Compound  Case  Method  Remark  Result
an isolated pair of neutral In and Pb atoms  lowest electronic state found, relative to the separate atoms  scalar-relativistic PBE0  not checked against measurements  pair interaction energy at an interatomic distance of 0.9 Å 543.9 eV; pair interaction energy at an interatomic distance of 1 Å 347.6 eV; pair interaction energy at an interatomic distance of 1.1 Å 224.5 eV
O–Cr pair (neutral atoms, isolated)  lowest electronic state found, relative to the separate atoms  scalar-relativistic CCSD(T)  not checked against measurements  pair interaction energy at an interatomic distance of 0.125 Å 9512.5 eV; pair interaction energy at an interatomic distance of 0.15 Å 6931.6 eV; pair interaction energy at an interatomic distance of 0.2 Å 3974.5 eV; pair interaction energy at an interatomic distance of 0.25 Å 2458.8 eV; pair interaction energy at an interatomic distance of 0.3 Å 1624.0 eV; pair interaction energy at an interatomic distance of 0.35 Å 1132.4 eV
Si–Rh pair (neutral atoms, isolated)  lowest electronic state found, relative to the separate atoms  scalar-relativistic MP2  not checked against measurements  pair interaction energy at an interatomic distance of 0.2 Å 11308.7 eV; pair interaction energy at an interatomic distance of 0.25 Å 6929.1 eV; pair interaction energy at an interatomic distance of 0.3 Å 4555.7 eV; pair interaction energy at an interatomic distance of 0.35 Å 3173.9 eV; pair interaction energy at an interatomic distance of 0.4 Å 2258.4 eV; pair interaction energy at an interatomic distance of 0.45 Å 1613.3 eV
an isolated pair of neutral Sc and Ru atoms  lowest electronic state found, relative to the separate atoms  scalar-relativistic ωB97M-V  not checked against measurements  pair interaction energy at an interatomic distance of 0.6 Å 908.2 eV; pair interaction energy at an interatomic distance of 0.7 Å 525.7 eV; pair interaction energy at an interatomic distance of 0.8 Å 298.8 eV; pair interaction energy at an interatomic distance of 0.9 Å 172.9 eV; pair interaction energy at an interatomic distance of 1 Å 101.7 eV; pair interaction energy at an interatomic distance of 1.1 Å 59.82 eV